Simulation summary

compound; system; method; remark; result
bilayer of α-In2Se3-type In2S3, top layer fourfold side down and bottom layer fourfold side up, sliding from AcBbA BcCaB to AcBbA CaAbC stacking; under a vertical pressure of 2 GPa, sites lettered from the bottom, anions in capitals; DFT-LDA; "not checked against measurements; a layer's own planes slip at some shifts, so it may keep its form only by symmetry"; "lattice constant (fixed at the lone layer's) 3.824 Å; change in the electrostatic potential step (vacuum above minus below) -24.0 mV; switchable 2D polarization (half the magnitude of the change in the vertical dipole per area) 0.106 pC/m"
MoSSe bilayer sliding from AbA BcB to AbA CaC stacking, lower layer Se-Mo-S and upper layer S-Mo-Se from the bottom; at -4% biaxial strain, sites lettered from the bottom, anions in capitals; DFT-LDA; not checked against measurements; "lattice constant (fixed at the lone layer's with this strain) 3.054 Å; change in the electrostatic potential step (vacuum above minus below) 168.6 mV; switchable 2D polarization (half the magnitude of the change in the vertical dipole per area) 0.746 pC/m; sliding barrier 17.93 meV per unit cell; sliding barrier per area 2.220 meV/Å²; peak interlayer shear stress 645 MPa"
a bilayer of BiTeCl (Cl-Bi-Te from the bottom) on BiTeCl (Te-Bi-Cl from the bottom) sliding from AbC AcB to AbC BaC stacking; sites lettered from the bottom, anions in capitals; rev-vdW-DF2; not checked against measurements; "lattice constant (fixed at the lone layer's) 4.250 Å; change in the electrostatic potential step (vacuum above minus below) 91.9 mV; switchable 2D polarization (half the magnitude of the change in the vertical dipole per area) 0.407 pC/m; 2D elastic constant C11 of one layer 30.3 N/m; 2D elastic constant C12 of one layer 7.5 N/m"
bilayer of GaSe-type Ga2SSe (S-Ga-Ga-Se from the bottom) on GaS sliding from AbbA BccB to AbbA CaaC stacking; sites lettered from the bottom, anions in capitals, strained to a common lattice; optB86b-vdW; not checked against measurements; "lattice constant 3.636 Å; change in the electrostatic potential step (vacuum above minus below) 25.6 mV; switchable 2D polarization (half the magnitude of the change in the vertical dipole per area) 0.113 pC/m"
bilayer of H-MoSTe (S-Mo-Te from the bottom) on H-MoSTe (Te-Mo-S from the bottom) sliding from AbA BcB to AbA CaC stacking; sites lettered from the bottom, anions in capitals; rev-vdW-DF2; not checked against measurements; "lattice constant (fixed at the lone layer's) 3.342 Å; change in the electrostatic potential step (vacuum above minus below) 181.4 mV; switchable 2D polarization (half the magnitude of the change in the vertical dipole per area) 0.803 pC/m; 2D elastic constant C11 of one layer 110.9 N/m; 2D elastic constant C12 of one layer 23.5 N/m"
van der Waals heterobilayer of CdCl2 on GaSe, antiparallel, sliding AbbA BaC → AbbA CbA; sites lettered from the bottom, anions in capitals, strained to a common lattice; rev-vdW-DF2; not checked against measurements; "lattice constant 3.798 Å; change in the electrostatic potential step (vacuum above minus below) 22.2 mV; switchable 2D polarization (half the magnitude of the change in the vertical dipole per area) 0.098 pC/m"
bilayer of GaSe-type GaInS2 (S-In-Ga-S from the bottom) on GaSe sliding from AbbA BccB to AbbA CaaC stacking; sites lettered from the bottom, anions in capitals, strained to a common lattice; rev-vdW-DF2; not checked against measurements; "lattice constant 3.759 Å; change in the electrostatic potential step (vacuum above minus below) 23.4 mV; switchable 2D polarization (half the magnitude of the change in the vertical dipole per area) 0.104 pC/m"
bilayer of GaSe-type Ga2SSe (S-Ga-Ga-Se from the bottom) sliding from AbbA BccB to AbbA CaaC stacking; sites lettered from the bottom, anions in capitals; rev-vdW-DF2; not checked against measurements; "lattice constant (fixed at the lone layer's) 3.693 Å; change in the electrostatic potential step (vacuum above minus below) 35.6 mV; switchable 2D polarization (half the magnitude of the change in the vertical dipole per area) 0.158 pC/m"
6-layer WSe2 in AbA BcB AbA CaC BcB CaC stacking; sites lettered from the bottom, anions in capitals; DFT-LDA; not checked against measurements; "lattice constant (fixed at the lone layer's) 3.252 Å; electrostatic potential step (vacuum above minus below) 63.0 mV; out-of-plane 2D polarization (positive upward) 0.558 pC/m"
6-layer stack of BN in Ab Bc Ca Ab Bc Ab stacking; sites lettered from the bottom, anions in capitals; DFT-LDA; not checked against measurements; "lattice constant (fixed at the lone layer's) 2.489 Å; electrostatic potential step (vacuum above minus below) 442.9 mV; out-of-plane 2D polarization (positive upward) 3.922 pC/m"
bilayer of GaSe-type Ga2SSe (S-Ga-Ga-Se from the bottom) on PtSe2 sliding from AbC AbbA to AbC BccB stacking; sites lettered from the bottom, anions in capitals, strained to a common lattice; r2SCAN+rVV10; not checked against measurements; "lattice constant 3.675 Å; biaxial strain of the PtSe2 layer -0.32 %; biaxial strain of the GaSe-type Ga2SSe (S-Ga-Ga-Se from the bottom) layer 0.31 %; magnitude of the electrostatic potential step across a lone GaSe-type Ga2SSe layer on this lattice 0.214 V; change in the electrostatic potential step (vacuum above minus below) -74.7 mV; switchable 2D polarization (half the magnitude of the change in the vertical dipole per area) 0.331 pC/m"
bilayer of H-WSTe (S-W-Te from the bottom) sliding from AbA BaB to AbA CbC stacking; sites lettered from the bottom, anions in capitals; DFT-LDA; not checked against measurements; lattice constant (fixed at the lone layer's) 3.300 Å
bilayer of GaSe-type Ga2SeTe (Se-Ga-Ga-Te from the bottom) sliding from AbbA BaaB to AbbA CbbC stacking; sites lettered from the bottom, anions in capitals; r2SCAN+rVV10; -; lattice constant (fixed at the lone layer's) 3.914 Å
HfSSe (Se-Hf-S from the bottom) on SnS2 bilayer as its top layer slides from the AbC AbC into the AbC BcA stacking; sites lettered from the bottom, anions in capitals, strained to a common lattice; r2SCAN+rVV10; not checked against measurements; "lattice constant 3.671 Å; biaxial strain of the SnS2 layer 0.43 %; biaxial strain of the HfSSe (Se-Hf-S from the bottom) layer -0.43 %; magnitude of the electrostatic potential step across a lone HfSSe layer on this lattice 0.047 V; change in the electrostatic potential step (vacuum above minus below) 42.5 mV; switchable 2D polarization (half the magnitude of the change in the vertical dipole per area) 0.188 pC/m"
bilayer of GaSe-type Ga2SSe (Se-Ga-Ga-S from the bottom) on GaSe sliding from AbbA BaaB to AbbA CbbC stacking; sites lettered from the bottom, anions in capitals, strained to a common lattice; rev-vdW-DF2; not checked against measurements; "lattice constant 3.736 Å; change in the electrostatic potential step (vacuum above minus below) 1.2 mV; switchable 2D polarization (half the magnitude of the change in the vertical dipole per area) 0.006 pC/m"
bilayer of GaSe-type GaInS2 (S-Ga-In-S from the bottom) sliding from AbbA BaaB to AbbA CbbC stacking; sites lettered from the bottom, anions in capitals; rev-vdW-DF2; not checked against measurements; "lattice constant (fixed at the lone layer's) 3.734 Å; change in the electrostatic potential step (vacuum above minus below) -2.3 mV; switchable 2D polarization (half the magnitude of the change in the vertical dipole per area) 0.010 pC/m; peak interlayer shear stress (out of AbbA CbbC stacking) 320 MPa"
a parallel bilayer of CdBr2 sliding from AbC AbC to AbC BcA stacking; sites lettered from the bottom, anions in capitals; DFT-LDA; not checked against measurements; "lattice constant (fixed at the lone layer's) 3.891 Å; sliding barrier (out of AbC AbC stacking) 13.70 meV per unit cell; sliding barrier per area (out of AbC AbC stacking) 1.045 meV/Å²; sliding barrier (out of AbC BcA stacking) 11.80 meV per unit cell; peak interlayer shear stress (out of AbC AbC stacking) 234 MPa"
AgGaP2S6 monolayer, CuInP2S6 structure type; relaxed from a polar start; r2SCAN+rVV10; it has no polar well; lattice constant 6.046 Å
an α-In2Se3-type monolayer of AlInSe3 (Se-Al-Se-In-Se from the bottom); relaxed from a polar start, fourfold metal below and sixfold above; DFT (r2SCAN); "not checked against measurements; another form is lower than the polar one"; "lattice constant 3.930 Å; thickness between its outer atomic planes 6.43 Å; height of the middle anion above the metals' mean 0.275 Å; out-of-plane 2D polarization (positive upward) -13.62 pC/m; electrostatic potential step (vacuum above minus below) -1.538 V"
bilayer of H-MoSeTe (Te-Mo-Se from the bottom) on H-MoSeTe (Se-Mo-Te from the bottom) sliding from AbA BaB to AbA CbC stacking; sites lettered from the bottom, anions in capitals; r2SCAN+rVV10; not checked against measurements; "lattice constant (fixed at the lone layer's) 3.418 Å; magnitude of the electrostatic potential step across a lone H-MoSeTe layer on this lattice 0.788 V; interlayer binding energy (in AbA BaB stacking) 22.31 meV/Å²; sliding barrier (out of AbA BaB stacking) 40.70 meV per unit cell; sliding barrier per area (out of AbA BaB stacking) 4.022 meV/Å²; sliding barrier (out of AbA CbC stacking) 0.92 meV per unit cell"
AbC AbC → AbC BcA sliding path of parallel bilayer CdI2; sites lettered from the bottom, anions in capitals; r2SCAN+rVV10; -; lattice constant (fixed at the lone layer's) 4.238 Å
bilayer of GaSe-type GaInSe2 (Se-In-Ga-Se from the bottom) on ZrSe2 sliding from AbC AccA to AbC BaaB stacking; sites lettered from the bottom, anions in capitals, strained to a common lattice; DFT-LDA; not checked against measurements; "lattice constant 3.766 Å; change in the electrostatic potential step (vacuum above minus below) -113.1 mV; switchable 2D polarization (half the magnitude of the change in the vertical dipole per area) 0.501 pC/m; sliding barrier (out of AbC AccA stacking) 28.57 meV per unit cell; sliding barrier per area (out of AbC AccA stacking) 2.326 meV/Å²; sliding barrier (out of AbC BaaB stacking) 3.43 meV per unit cell"
a bilayer of HfSSe (Se-Hf-S from the bottom) on GaSe sliding from AbbA BaC to AbbA CbA stacking; sites lettered from the bottom, anions in capitals, strained to a common lattice; rev-vdW-DF2; not checked against measurements; "lattice constant 3.728 Å; change in the electrostatic potential step (vacuum above minus below) -47.0 mV; switchable 2D polarization (half the magnitude of the change in the vertical dipole per area) 0.208 pC/m"
5-layer stack of H-MoTe2 in AbA CaC BcB CaC AbA stacking; sites lettered from the bottom, anions in capitals; optB86b-vdW; not checked against measurements; "lattice constant (fixed at the lone layer's) 3.518 Å; electrostatic potential step (vacuum above minus below) 0.0 mV; out-of-plane 2D polarization (positive upward) 0.000 pC/m"